First-principles data

rutile VO2; GGA-PBE; cell parameter a 4.588 Å; lattice parameter c 2.843 Å; ρ_calc 4.602 g cm⁻³; mean distance to the closest neighbouring atom 1.925 Å; shortest center-to-vertex distance in the O coordination polyhedron 1.925 Å; maximum distance from O to its first-shell neighbors 1.946 Å [experiment: a = 4.555, c = 2.851 Å (rutile, metallic phase, above 340 K transition), density = 4.65 g/cm³ (C4 (rutile type))]